According to LDA, the (001) surface of AgBO2 (space group C2/c) (9.5 Å film) has a VBM depth below vacuum of 6.67 eV.

At the HSEsol level, CuBiSF2 (space group Cmcm) shows a calculated band-gap energy of 3.05 eV.

According to optPBE-vdW, the point defect Zn_Cu in CuHgF₅ (copper mercury fluoride) (space group #12) (1/4 substitution) (remark: doubtful: the moment doesn't fit the electron count, so bands are partly filled on this k-mesh) has a total spin moment ms of the cell of 1.755 μB and a highest spin moment of any atom of 0.810 μB.

At the sX-LDA level, the (010) surface of Sc2Ga3AlN6 (space group Cmmm) (6.4 Å film) shows a VBM depth below vacuum of 4.30 eV.

At the r2SCAN+D3(BJ)-ATM level, the point defect Ge_Ti⁰ (14-fold site) in Ti₅Ge₃ (titanium germanide) (space group #69) (cell size N_atoms = 32) shows a DOS within ~0.4 eV of EF of 0.844 states/eV per atom.

According to PET-MAD-S 1.6 (machine-learned potential), a (100)-oriented surface of Pt-Au compound Pt₂Au (space group #139) (4.2 Å thick) has a surface energy of 1.83 J/m2.

At the r2SCAN+SOC level, Zr₂BN(001) (space group #63) (8.0 Å thick) (remark: doubtful: it includes the strain energy of another functional's geometry) shows a surface energy of 2.64 J/m2.

At the HSE12s level, the Mn-Ni compound Mn₃Ni (space group #69) shows a DOS within ~0.4 eV of EF of 0.244 states/eV per atom, a DOS spin polarization near EF of -18.28 % and a highest spin moment of any atom of 3.874 μB.

At the HSE06 level, the point defect Cᵢ⁰ in Gd-Au-Cu compound GdAuCu₄ (space group #216) (cell size N_atoms = 24) shows a DOS within ~0.4 eV of EF of 0.306 states/eV per atom, a DOS spin polarization near EF of -8.52 %, a total spin moment ms of the cell of 28.99 μB and a highest spin moment of any atom of 7.095 μB.

At the HSE06+D3 level, an ultrathin sheet of ZrSnS₃Se (space group #31) (3 layers thick) shows a nearest-neighbor distance averaged over all atoms of 2.566 Å, an out-of-plane distance between the outermost atoms of 15.50 Å and a mean interlayer d-spacing of 6.213 Å.

According to HSE06+D3, AlIn₅Ga₂Te₄Se₄ (space group #6) has a V/N of 31.2 Å³ per atom.

According to PBEsol, the point defect Ni_Pt in La-Pt-Au-Ga compound LaPtAuGa₂ (space group #67) (1/6 substitution) has a ΔE_sub of 1.07 eV.

According to LDA, a sheet of Ti2ZrMoSe8 (space group C2/m) (1 layer) (remark: doubtful) has a work function Φ of 5.54 eV.

At the PBEsol level, In₃Bi₃Se₈ (indium bismuth selenide) (space group #166) shows a DOS within ~0.4 eV of EF of 0.245 states/eV per atom.

According to r²SCAN, the (100) surface of PdNi4Cu4 (space group I4/mmm) (7.6 Å film) has a total magnetic moment per atom of 0.27 μB/atom.

At the r²SCAN level, Ir₄Rh₂Co₂Al₇Ga (space group #166) (widely separated impurity pair) shows a minimum Ga–Ga separation of 5.095 Å.

At the HSE06 level, CaZn4Ge3 (space group P4/mmm) shows a DOS within ~0.4 eV of EF of 0.142 states/eV per atom.

At the r²SCAN level, the point defect Va_F⁰ (4-fold site) in RbLi₂F₃ (rubidium lithium fluoride) (space group #139) (cell size N_atoms = 30) shows a total spin moment ms of the cell of 1 μB and a highest spin moment of any atom of 0.015 μB.

According to PBEsol, a (112̄0)-oriented surface of YCuP (yttrium copper phosphide) (space group #187) (9.7 Å thick) has a work function Φ of 3.76 eV.

According to PBEsol+DMFT, Ba₂Ti₂O₅ (barium titanium oxide) (space group #123) has a maximum long-time d-shell magnetic moment in the paramagnetic phase of 0.230 μB and a largest instantaneous d-electron local moment of 1.312 μB.

According to HISS, the (100) surface of CaMnFeSi2 (space group I-4m2) (7.7 Å film) has a calculated band-gap energy of 0.00 eV.

At the LAK level, W substituting for Si in akimotoite (MgSiO3) (space group R-3) (1 in 8) (remark: doubtful: it includes the strain energy of another functional's geometry) shows a ΔE_sub of 4.66 eV.

According to HSE06, the point defect Pb_Mo in Mo-Ni compound Mo₃Ni (space group #223) (1/24 substitution) (remark: doubtful: it includes the strain energy of another functional's geometry) has a ΔE_sub of 1.70 eV.

At the vdW-DF-cx level, Bi substituting for Pt in 1T-PtS2 (space group P-3m1) (1 in 9) (remark: doubtful: it relaxed to a cell whose proportions differ from the given one's by over 8%) shows a total spin moment ms of the cell of 0.001 μB and a highest spin moment of any atom of 0.000 μB.